Calculated properties

At the PET-OMAD-S (machine-learned potential) level, ZrS2 (zirconium(IV) sulfide) (P21/c) shows a formation energy of -1.57 eV/atom. When ZrS2 (α, P-3m1) is measured, the formation enthalpy is -1.9948 eV/atom (298 K).
According to PET-OMat-S (machine-learned potential), ordered Sc0.5In0.25Al0.25N (C2/m) has a formation energy of -1.13 eV/atom.
At the PET-OMat-S (machine-learned potential) level, YGaN2 (P-3m1) shows a formation energy of -0.79 eV/atom.
According to MACE-MPA-0 (machine-learned potential), ordered Ba0.5Sr0.5Hf0.5Ti0.5O3 (Pmm2) has a formation energy of -3.39 eV/atom.
At the PET-MAD-S 1.6 (machine-learned potential) level, TiMoCN (R3m) shows a formation energy of -0.89 eV/atom.
At the r²SCAN level, Al3NP2 (P3m1) shows a formation energy of -0.73 eV/atom.
According to PBEsol, TaWMo2As4 (P-6m2) has a formation energy of 0.46 eV/atom.
At the MS2 level, La4Mn3FeSi4 (I-42m) (remark: doubtful: it includes the strain energy of another functional's geometry) shows a formation energy of -0.45 eV/atom.
According to SevenNet-l3i5 (machine-learned potential), ScInSi2O7 (C2) has a formation energy of -2.70 eV/atom.
At the TPSS level, InAg7O4 (P2/m) (remark: doubtful: it includes the strain energy of another functional's geometry) shows a formation energy of -0.08 eV/atom.
At the PBEsol level, Pb2FeTeO6 (Fm-3m) shows a formation energy of -1.15 eV/atom.
At the PBE level, CaPbHf2O6 (Pmm2) (remark: doubtful: it includes the strain energy of another functional's geometry) shows a formation energy of -2.91 eV/atom.